DFT results

[r²SCAN] orthorhombic Sr3ZnIn2 intermetallic (space group #65): absorption of a small sphere in water (400 to 700 nm) = 31 μm²/μm³, absorption of a small sphere in water (700 to 1350 nm) = 7.1 μm²/μm³
[r²SCAN] CuZnGa (space group F-43m): electrons per atom (filled shells, Cu 3d) = 9.7, band centre from the Fermi level (filled shells, Cu 3d) = -3.68 eV, electrons per atom (filled shells, Zn 3d) = 10, band centre from the Fermi level (filled shells, Zn 3d) = -7.43 eV, electrons per atom (filled shells, Ga 4s) = 1.5, band centre from the Fermi level (filled shells, Ga 4s) = -6.24 eV
[r²SCAN] rhombohedral AlTeS2 (space group #166): field gradient Vzz (Al) = 0.25 ×10²¹ V/m², field gradient's asymmetry (Al) = 0.00, quadrupole coupling size (Al) = 0.884 MHz, highest NQR line (Al) = 0.265 MHz, field gradient Vzz (Te) = 86.0 ×10²¹ V/m², field gradient's asymmetry (Te) = 0.00
[r²SCAN] tetragonal VCo2Ni intermetallic (space group #123) (remark: metallic, and in good metals electrons carry most of the heat): bulk over shear modulus = 1.57, longitudinal sound speed = 6.61 km/s, transverse sound speed = 3.88 km/s, mean sound speed = 4.30 km/s, Debye temperature = 578 K, minimum lattice thermal conductivity = 1.6 W/(m K)